Simulation summary

At the r2SCAN meta-GGA level, the (131) surface of YCu4Al (space group Cmmm) shows an E_surf of 1.59 J/m2.

At the r2SCAN meta-GGA level, the (110) surface of FeSi-type RuSi (space group P213) shows an E_surf of 2.38 J/m2.

At the r2SCAN meta-GGA level, a (010) slab of BaGaSi₅O₂N₇ (space group #1) shows an E_surf of 1.77 J/m2.

According to r2SCAN meta-GGA, a (001) slab of LiCaGe₂ (space group #62) has an E_surf of 0.72 J/m2.

At the r2SCAN meta-GGA level, a (213̄0) slab of Nb₃S₄ (space group #176) shows an E_surf of 0.93 J/m2.

According to DFT (PBEsol), a (112̄) slab of TiV₅ (space group #12) has an E_surf of 2.47 J/m2.

At the r²SCAN+rVV10 level, a (101̄4) slab of RbTbO₂ (space group #166) shows an E_surf of 0.75 J/m2.

At the r²SCAN+rVV10 level, a (12̄1) slab of PdSe₄S₂I₂ (space group #2) shows an E_surf of 0.28 J/m2.

At the r2SCAN meta-GGA level, a (001) slab of V₃Cr₂ (space group #139) shows an E_surf of 2.45 J/m2.

According to r²SCAN+rVV10, a (100) slab of Ga₂SnGeS₆ (space group #43) has an E_surf of 0.49 J/m2.

At the r²SCAN+rVV10 level, a (010) slab of Ba₄Ti₃O₁₀ (space group #42) shows an E_surf of 0.57 J/m2.

At the r2SCAN meta-GGA level, a (011) slab of MgSO₄ (space group #63) shows an E_surf of 0.62 J/m2.